Computed values

With DFT-r2SCAN, we obtain for an In atom (bonded to 4 O and 1 H; to 5 O without the defect; 2.34 Å from the defect) at an O vacancy holding one H (charge +1; as H on metal; the missing O was bonded to 1 In, 1 Ga and 1 Zn; nearest metals Ga at 1.7 Å, Zn at 2.1 Å, In at 2.3 Å, Zn at 2.8 Å and Zn at 3.0 Å) in amorphous InGaZnO4 (remark: not checked against measurements; a learned potential made the glass; without the cell's charged background, about 0.2 eV higher per unit of positive charge; with the core hole its sign may differ) an initial-state In 1s core-level binding energy shift relative to the In average in the defect-free film of 0.77 eV and an In 1s binding energy shift without final-state effects, relative to the same atom in the absence of the defect of 0.70 eV.